DFT results

At the G0W0@r2SCAN level, MgZnSe2 in P-4m2 (start: r²SCAN) shows a lowest direct r2SCAN+G0W0 bandgap of 3.58 eV and a direct QP gap minus fundamental QP gap (G_0W_0 from r2SCAN) of 0.00 eV.

According to G0W0@r2SCAN, 2H-AuAlO2 in P63/mmc (start: r²SCAN) has a lowest direct r2SCAN+G0W0 bandgap of 2.83 eV and a direct QP gap minus fundamental QP gap (G_0W_0 from r2SCAN) of 0.97 eV.

According to G0W0@r2SCAN, AlTaO4 in C2/m (start: r²SCAN) has a lowest direct r2SCAN+G0W0 bandgap of 7.02 eV and a direct QP gap minus fundamental QP gap (G_0W_0 from r2SCAN) of 0.31 eV.

At the G0W0@r2SCAN level, 9R-barium metasilicate (start: r²SCAN) shows a lowest direct r2SCAN+G0W0 bandgap of 6.65 eV and a direct QP gap minus fundamental QP gap (G_0W_0 from r2SCAN) of 0.28 eV.

According to G0W0@r2SCAN, SrCaMgSi2O7 in P21 (start: r²SCAN) has a lowest direct r2SCAN+G0W0 bandgap of 8.12 eV and a direct QP gap minus fundamental QP gap (G_0W_0 from r2SCAN) of 0.40 eV.

According to G0W0@r2SCAN, Lu2Mo4O15 in P21/c (start: r²SCAN) has a lowest direct r2SCAN+G0W0 bandgap of 6.00 eV and a direct QP gap minus fundamental QP gap (G_0W_0 from r2SCAN) of 0.10 eV.

According to G0W0@r2SCAN, TlHoTe2 in R-3m (start: r²SCAN) (remark: 4f levels left out) has a lowest direct r2SCAN+G0W0 bandgap of 2.47 eV and a direct QP gap minus fundamental QP gap (G_0W_0 from r2SCAN) of 0.98 eV.

At the G0W0@r2SCAN level, zinc-blende ZnS in F-43m (start: r²SCAN) shows a lowest direct r2SCAN+G0W0 bandgap of 3.73 eV and a direct QP gap minus fundamental QP gap (G_0W_0 from r2SCAN) of 0.00 eV. In the lab, it shows a band gap of 3.6 eV (sphalerite).

According to G0W0@r2SCAN, SrNd2Se4 in I-42d (remark: 4f levels left out) has a lowest direct r2SCAN+G0W0 bandgap of 3.06 eV and a direct QP gap minus fundamental QP gap (G_0W_0 from r2SCAN) of 0.00 eV.